When As substituting for Sn (5-fold site) in Ba3Au8Sn3 (space group P-1) (1 in 6) is calculated with PBEsol, the energy of substitution is 0.3 eV.

We ran r2SCAN on ordered Hf0.375Zr0.625N (space group R-3m) and found that its cell parameter a is 6.452 Å and its c-axis lattice parameter is 15.83 Å.

When a cadmium dopant on a copper site (Cd_Cu) in Rb2Cu2TiS4 (space group P42/mcm) (1 out of 8) is calculated with SOGGA11 (remark: doubtful: it includes the strain energy of another functional's geometry), the energy of substitution is 1.0 eV.

When a lead dopant on a tin site (Pb_Sn) (site 2 of 2) in ordered Sn0.5Ge0.5O2 (space group Pmmm) (1 out of 6) is calculated with HISS, the computed largest energy gap near the Fermi level is 3.473 eV and the computed occupied-unoccupied gap is 3.473 eV.

We ran r2SCAN on Zr substituting for Y (14-fold site) in Y6PdIn2 (space group P-62m) (1 in 18) and found that its density of electronic states g(E) within roughly 0.4 eV on either side of the Fermi level is 1.270 states/eV per atom.

When YbAu3 (space group Pmmn) is calculated with BEEF-vdW (remark: doubtful), the density of electronic states g(E) within roughly 0.2 eV on either side of the Fermi level is 0.314 states/eV per atom.

When layered LiMoO2 (space group R-3m) is calculated with r2SCAN+SOC, the density of electronic states g(E) within roughly 0.4 eV on either side of the Fermi level is 0.250 states/eV per atom.

When RuAgCuO4 (space group Imma) is calculated with PBEsol+DMFT, the largest persistent d-electron local moment in the paramagnet is 2.304 μ_B and the max. instantaneous d moment is 2.629 μ_B.

We ran LDA on a (110) film of Ti3Sn (about 10 Å thick, with In for the outermost Sn) and found that its computed energy gap is 0.0 eV.

We ran r2SCAN+rVV10 on a neutral titanium antisite on the aluminum site (Ti_Al) in TiAlTa2C4 (space group P2/m) (32-site supercell) and found that its density of electronic states g(E) within roughly 0.4 eV on either side of the Fermi level is 0.229 states/eV per atom.

When a V4MnAl(110) slab (space group P4/mmm) (8.4-Å-thick slab) is calculated with r2SCAN+rVV10, the computed energy gap is 0.0 eV.

We ran PBEsol on a neutral calcium antisite on the gold site (Ca_Au) in CaMg2Au2 (space group P4/mmm) (30-site supercell) and found that its density of electronic states g(E) within roughly 0.4 eV on either side of the Fermi level is 0.492 states/eV per atom.